Computed values

At the r2SCAN meta-GGA level, an O atom (bonded to 1 In and 3 Zn; 3.65 Å from the defect) at interstitial H (charge -1; as H on metal; nearest metals Zn at 1.7 Å, Zn at 1.7 Å, Zn at 2.1 Å, In at 3.4 Å and Zn at 3.5 Å) in a-InZnO (In:Zn = 1:1) (remark: not checked against measurements; a learned potential made the glass; usually not the lowest form at this charge; includes a lasting rearrangement of the glass; without the cell's charged background, about 0.2 eV higher per unit of positive charge; with the core hole its sign may differ) shows an initial-state O 1s binding-energy shift (relative to its element's mean in the defect-free film) of -0.58 eV and an initial-state O 1s binding-energy shift (relative to the same atom without the defect) of -0.49 eV.

At the ωB97M-V//ωB97X-D3(BJ) level, the vapor-phase conversion of AlF3 and SiCl(CH3)3 into AlClF2 and SiF(CH3)3 by exchange of ligands (remark: not checked against measurements) shows a reaction enthalpy at 298 K of -17.2 kJ/mol, a Gibbs energy of reaction at 100 °C and 1 bar of -21.5 kJ/mol, a Gibbs energy of reaction at 200 °C and 1 bar of -22.5 kJ/mol, a Gibbs energy of reaction at 300 °C and 1 bar of -23.6 kJ/mol and a Gibbs energy of reaction at 400 °C and 1 bar of -24.7 kJ/mol.

At the CCSD(T)//ωB97X-D3(BJ) level, the gas-phase ion-pair formation e⁻ + YCl3(NCMe) → YCl2(NCMe)⁺ + Cl⁻ + e⁻ (NCMe: acetonitrile) (remark: not checked against measurements) shows a thermochemical threshold energy at 0 K of 7.40 eV.

According to DFT (PBEsol), Nb_3 on fully CH3-terminated Si(111) (one CH3 on each top Si atom) (lowest form found, unreacted with the surface) (remark: the same calculation in r2SCAN+rVV10 missed its lab check; rests on an intact structure that is metastable against reacting with the surface; the program warned about an electronic state) has a binding energy per atom against free atoms (positive if bound) of 3.75 eV.

According to r²SCAN+rVV10, a bilayer of GaSe-type GaInSe2 (Se-Ga-In-Se from the bottom) in AbbA BccB stacking (sites lettered from the bottom, anions in capitals) (remark: not checked against measurements) has a valence band maximum relative to the vacuum above (at 0.18 of the way from Γ to K) of -6.087 eV, a share of the valence band maximum on layer 1 from the bottom of 33 %, a share of the valence band maximum on layer 2 from the bottom of 67 %, a conduction band minimum relative to the vacuum above (at Γ) of -4.615 eV, a share of the conduction band minimum on layer 1 from the bottom of 71 % and a share of the conduction band minimum on layer 2 from the bottom of 29 %.

At the G0W0@ωB97X-D3(BJ)//ωB97X-D3(BJ) level, gaseous SiMe2(NMe2) (name: (dimethylamido)dimethylsilicon) (remark: not checked against measurements) shows a binding energy of occupied level 7 (counted from the highest, with levels of like energy grouped) of 13.1 eV, a binding energy of occupied level 8 (counted from the highest, with levels of like energy grouped) of 13.9 eV, a binding energy of occupied level 9 (counted from the highest, with levels of like energy grouped) of 14.2 eV, a binding energy of occupied level 10 (counted from the highest, with levels of like energy grouped) of 14.8 eV, a binding energy of occupied level 11 (counted from the highest, with levels of like energy grouped) of 15.3 eV and a binding energy of occupied level 12 (counted from the highest, with levels of like energy grouped) of 15.6 eV.

According to HSE06 hybrid DFT, Ge_Cd in cubic CdMg3Te4 in #215 (an ordered alloy) (remark: spin-orbit coupling matters here, and is left out; the host's gap may be too narrow) has a transition level above valence band (+2/+1) of 0.65 eV, a transition level below conduction band (+2/+1) of 2.10 eV, a transition level above valence band (+1/0) of 1.04 eV and a transition level below conduction band (+1/0) of 1.71 eV.

According to r²SCAN on r²SCAN+rVV10 geometries, a surface Si atom (bonded to Si and 2 Ti, and to O and C of the adsorbate; 0.2 Å below the adsorbate-free surface's top heavy atom) beside reacted Mo(CO)6 (split into C6MoO5 (on Si and Ti) and O (on Si and Ti)) on pristine (001) facet of C54-type TiSi2 (coverage 0.64 per nm²) (remark: the thin slab distorts; the surface is metastable, as it has a lower form; other products may be lower) has a Bader charge of Si (ground state) of 1.06 e and a Bader charge of Si (with the core hole, counting its charge) of 0.40 e.